Simulation summary

Calculations on the (001) facet of AlCaPd (space group No. 57) (terminated by Al over CaPd and, on the other side, terminated by CaPd over Al) with DFT (r2SCAN) yield a mean surface energy of 1.13 J/m² and a mean tensile surface stress averaged over directions of 0.8 N/m. Calculations on the (101̄0) facet of B₂Ru₃Yb (space group No. 191) (terminated by B over 2 Ru and, on the other side, terminated by YbRu over B) with DFT (r2SCAN) yield a mean surface energy of 2.25 J/m² and a mean tensile surface stress averaged over directions of 0.2 N/m. Calculations on the (111) facet of cubic CuS₄Ti₂ (terminated by Ti over Cu and, on the other side, terminated by Cu over 4 S) with DFT (r2SCAN) yield a mean surface energy of 0.85 J/m² and a mean tensile surface stress averaged over directions of -1.0 N/m. Calculations on the (110) facet of A15 GeV₃ (space group No. 223) (terminated by Ge over V and, on the other side, terminated by V over V and V) with DFT (r2SCAN) yield a mean surface energy of 2.37 J/m² and a mean tensile surface stress averaged over directions of 1.8 N/m. Calculations on the (101) surface of Ti2VPd (space group P4/mmm) (ending in V over Ti and, on the other side, ending in Ti over Pd) with DFT (r2SCAN) yield a mean surface energy of 2.10 J/m² and a mean tensile surface stress averaged over directions of 1.6 N/m. With DFT (r2SCAN), we obtain for the (001) facet of Sc₃Se (space group No. 63) (terminated by ScSe over Sc and, on the other side, terminated by Sc over Sc) a mean surface energy of 1.17 J/m² and a mean tensile surface stress averaged over directions of 0.9 N/m. Calculations on the (010) surface of Ca3YV4O12 (space group Pm) (ending in Ca2O2 over 2 O and, on the other side, ending in 2 O over 2 V) with DFT (r2SCAN) yield a mean surface energy of 1.30 J/m² and a mean tensile surface stress averaged over directions of 1.2 N/m. Calculations on the (100) facet of Ba₃MoO₆ (space group No. 12) (terminated by 2 O over BaMo and, on the other side, terminated by O over Ba) with DFT (r2SCAN) yield a mean surface energy of 0.58 J/m² and a mean tensile surface stress averaged over directions of 0.5 N/m. Calculations on the (111) facet of C15b Ni₅Zr (terminated by Ni over Ni and Zr and, on the other side, terminated by 3 Ni over Zr) with DFT (r2SCAN) yield a mean surface energy of 2.32 J/m² and a mean tensile surface stress averaged over directions of 1.1 N/m. Calculations on the (210) surface of CuMg3O4 (space group Pm-3m) (ending in CuMgO2 over Mg2O2 and, on the other side, ending in Mg2O2 over CuMgO2) with DFT (r2SCAN) yield a mean surface energy of 1.66 J/m² and a mean tensile surface stress averaged over directions of 1.9 N/m. With DFT (r2SCAN), we obtain for the (101̄0) facet of CaGeZn (space group No. 187) (terminated by half a layer of Ca over ZnGe₂ and, on the other side, terminated by half a layer of Ca over Zn₂Ge) a mean surface energy of 1.22 J/m² and a mean tensile surface stress averaged over directions of 0.1 N/m. With DFT (r2SCAN), we obtain for the (101̄1) facet of CaPd₅ (space group No. 191) (terminated by CaPd₂ over Pd and, on the other side, terminated by Pd over Pd and Pd) a mean surface energy of 1.48 J/m² and a mean tensile surface stress averaged over directions of 1.3 N/m. With DFT (r2SCAN), we obtain for the (001) surface of BaSrAg2Se2F2 (space group P4mm) (ending in half a plane of Ba over 2 F and, on the other side, ending in half a plane of Ba over Se) a mean surface energy of 0.88 J/m² and a mean tensile surface stress averaged over directions of 0.0 N/m. With r2SCAN+rVV10, we obtain for the (201̄) facet of B₄Br₅La₄ (space group No. 12) (terminated by Br over Br, La and La and, on the other side, terminated by Br over Br, Br, La and La) a mean surface energy of 0.34 J/m² and a mean tensile surface stress averaged over directions of 0.1 N/m. Calculations on the (001) facet of hafnium titanate (space group No. 119) (terminated by O over Hf and, on the other side, terminated by O over Ti) with DFT (r2SCAN) yield a mean surface energy of 1.24 J/m², a filled surface states above valence top of 0.31 eV and a mean tensile surface stress averaged over directions of 2.7 N/m. Calculations on the (001) surface of CaPtP (space group Pmc21) (ending in Ca over P and, on the other side, ending in Ca over Pt) with DFT (r2SCAN) yield a mean surface energy of 1.41 J/m² and a mean tensile surface stress averaged over directions of 0.6 N/m. Calculations on the (111) facet of Fe₃NPd (space group No. 221) (terminated by N over Fe₃Pd and, on the other side, terminated by Fe₃Pd over N) with DFT (r2SCAN) yield a mean surface energy of 1.98 J/m² and a mean tensile surface stress averaged over directions of 1.9 N/m. With DFT (r2SCAN), we obtain for the (001) surface of BaPt2Sb2 (space group C2/m) (ending in Sb over 2 Pt and, on the other side, ending in Ba over Pt) a mean surface energy of 0.96 J/m² and a mean tensile surface stress averaged over directions of -0.3 N/m. With DFT (r2SCAN), we obtain for the (0001) facet of CoNiSi₄ (space group No. 166) (terminated by Si over Ni and, on the other side, terminated by Si over Co) a mean surface energy of 1.50 J/m² and a mean tensile surface stress averaged over directions of 1.1 N/m. With DFT (r2SCAN), we obtain for the (001) facet of O₁₂P₂SeZr₂ (space group No. 9) (terminated by ZrO over O and, on the other side, terminated by O over Zr) a mean surface energy of 0.95 J/m², a filled surface states above valence top of 0.83 eV, an empty surface states below conduction bottom of 0.27 eV and a mean tensile surface stress averaged over directions of 0.1 N/m. Calculations on the (001) facet of AlFe₆Si (space group No. 123) (terminated by FeSi over 2 Fe and, on the other side, terminated by 2 Fe over FeAl) with DFT (r2SCAN) yield a mean surface energy of 2.40 J/m² and a mean tensile surface stress averaged over directions of 2.7 N/m. Calculations on the (001) facet of IrNb₂Ta (space group No. 131) (terminated by half a layer of Ta over Nb₂Ir) with DFT (r2SCAN) yield a mean surface energy of 2.92 J/m² and a mean tensile surface stress averaged over directions of 3.2 N/m. With DFT (r2SCAN), we obtain for the (102) facet of CoCuLa₂Mg₄ (space group No. 38) (terminated by La over Mg) a mean surface energy of 0.94 J/m² and a mean tensile surface stress averaged over directions of 0.3 N/m. With DFT (r2SCAN), we obtain for the (001) facet of zirconium diphosphide (space group No. 62) (terminated by P over P and, on the other side, terminated by P over Zr) a mean surface energy of 1.36 J/m² and a mean tensile surface stress averaged over directions of 0.8 N/m. With DFT (r2SCAN), we obtain for the (31-3) surface of MgHgS2 (space group Cm) (ending in MgHgS2 over MgHgS2) a mean surface energy of 0.40 J/m² and a mean tensile surface stress averaged over directions of 0.1 N/m. With DFT (r2SCAN), we obtain for the (101̄0) facet of AlSiTi₆ (space group No. 187) (terminated by TiSi over 2 Ti and, on the other side, terminated by TiAl over 2 Ti) a mean surface energy of 2.11 J/m² and a mean tensile surface stress averaged over directions of 2.5 N/m. Calculations on the (112̄1) facet of AuInLa (space group No. 189) (terminated by half a layer of AuIn over La and, on the other side, terminated by half a layer of AuIn over 2 Au) with DFT (r2SCAN) yield a mean surface energy of 1.00 J/m² and a mean tensile surface stress averaged over directions of 0.9 N/m. With DFT (r2SCAN), we obtain for the (001) facet of Au₂EuSi₂ (space group No. 139) (terminated by 2 Au over Si and, on the other side, terminated by Si over Eu) a mean surface energy of 1.32 J/m² and a mean tensile surface stress averaged over directions of -0.2 N/m. Calculations on the (001) facet of Hf₃Si (space group No. 139) (terminated by HfSi over 2 Hf and, on the other side, terminated by 2 Hf over HfSi) with DFT (r2SCAN) yield a mean surface energy of 1.66 J/m² and a mean tensile surface stress averaged over directions of 2.2 N/m. Calculations on the (011̄2) facet of Cu₃Mg₂Ni (space group No. 166) (terminated by half a layer of Mg over 2 Cu and, on the other side, terminated by half a layer of Mg over NiCu) with DFT (r2SCAN) yield a mean surface energy of 1.53 J/m² and a mean tensile surface stress averaged over directions of 0.9 N/m. Calculations on the (0001) facet of Rh₃Y₇ (space group No. 186) (terminated by half a layer of Y over 3 Y and, on the other side, terminated by half a layer of Y over 3 Rh) with DFT (r2SCAN) yield a mean surface energy of 1.11 J/m² and a mean tensile surface stress averaged over directions of 0.0 N/m. With DFT (r2SCAN), we obtain for the (100) facet of podlesnoite (BaC₂Ca₂F₂O₆) (terminated by CaO over 2 O and, on the other side, terminated by BaF₂ over CaO) a mean surface energy of 0.66 J/m², a filled surface states above valence top of 0.12 eV and a mean tensile surface stress averaged over directions of 0.5 N/m.